DFT results

Compound  Space group  Theory  G_Hill [GPa]  Modulus of elasticity (Hill average) [GPa]  C11 [GPa]  C12 [GPa]  C13 [GPa]  C33 [GPa]
PdAl2Ge2  P-3m1  PET-OMat-S (machine-learned potential)  6.26  18.28  104.2  79.75  68.29  76.41